| crystal | theory | remark | segregation energy from its most stable site in bulk Rh (negative if bound) [eV] |
|---|---|---|---|
| Ge diffusion along the Σ11 (113)[1-10] symmetric tilt grain boundary in fcc Rh | DFT-PBEsol | the same calculation in r2SCAN missed its lab check | -0.32 |